When the etch step (*Si)GeH2F + HF(g) → *SiH + GeH2F2(g) (HF breaking the last Ge-Si back bond) on Si(111) with one H on each top Si atom (1.15 nm² cell) is calculated with transition-state theory on ωB97M-V//r2SCAN+rVV10 with a CCSD(T) cluster correction (remark: r2SCAN+rVV10 missed its lab check on barriers), the log10 of the rate per vacant site in s⁻¹ for barrier crossing from the gas phase, 1 Torr and 25 °C is -26.2, the log10 of the rate per vacant site in s⁻¹ for barrier crossing from the gas phase, 1 Torr and 250 °C is -13.8, the log10 of the rate per vacant site in s⁻¹ for barrier crossing from the gas phase, 1 Torr and 600 °C is -7.1, the log10 k (k in s⁻¹) at 25 °C, starting from the adsorbed state is -22.3, the log10 k (k in s⁻¹) at 250 °C, starting from the adsorbed state is -7.6 and the log10 k (k in s⁻¹) at 600 °C, starting from the adsorbed state is 0.3.